[r²SCAN+rVV10] substrate-free brookite-type TiO2 film ((001) orientation, 6 cation layers), indexing cell 9.2 Å × 5.4 Å × 5.1 Å, H2O uptake of 1 per 50 Å² per side (remark: not checked against measurements): surface stress σ_s parallel to the 5.44 Å side of the cell (+ tensile, − compressive) = 1.73 N/m, surface stress σ_s perpendicular to the 5.44 Å cell vector (negative if compressive) = 0.42 N/m, magnitude of the surface shear stress along the 5.44 Å cell edge = 0.02 N/m